Compound & Case & Functional & Remark & Result \\
\hline
CH$_3$ transfer from adsorbed Al(Me-amd)(CH$_3$) to the Al/Ir-terminated IrAl(110) surface to form adsorbed Al(Me-amd) & Me-amd: N,N'-dimethylacetamidinate & RPBE//rev-vdW-DF2 & this method puts whole depositions too far uphill & reaction energy with each species adsorbed separately -0.51 eV \\
4H-SiC(0001) with H on all other sites & reaction SiHCl(g) → SiHCl* (addition to dangling bonds; one Si atom bonds to the bare site) at a bare Si atom, neighbouring Si atom carrying H, lateral cell area 0.98 nm² & HSE06-D3(BJ)//r2SCAN+rVV10 & not checked against measurements & reaction energy relative to the separated reactants -2.52 eV \\
bare Ru(0001) slab & reaction RuCpEt(CO)2 → C9H9O2Ru* + H* (by C-H scission; RuCpEt(CO)2 = dicarbonyl(cyclopentadienyl)(ethyl)ruthenium) at a full inhibitor layer of butanethiol (bound by BuSH → C4H9S* + ½ H2; 5.7 per nm²), less one molecule per cell,, 1.57 nm² of surface per supercell & optB88-vdW//r2SCAN+rVV10 & not checked against measurements & energy change of reaction from isolated reactants to adsorbed products 0.17 eV \\
surface reaction H$_2$O_ads → OH_ads + H_ads on Mo(110) with 6.2 × 10¹⁴ cm⁻² of preadsorbed Br & slab area 1.12 × 10⁻¹⁴ cm² per cell & optB88-vdW//rev-vdW-DF2 & not checked against measurements & reaction energy with each species adsorbed separately -1.14 eV \\